amorphous ternary oxide containing indium and gallium in a mole ratio of 1 to 1, nearest metal to an H on metal at interstitial H (charge -1)
functional: HSE06 ΔSCF on r2SCAN geometries
remark: not checked against measurements; a learned potential made the glass; some sites include a lasting rearrangement of the glass; most sites probably have a lower form
1σ width of the Ga 2p core-level shift (CLS) distribution for the 20 sites where that species is Ga: 0.23 eV
1σ width of the In 3d core-level shift (CLS) distribution for the 12 sites where that species is In: 0.36 eV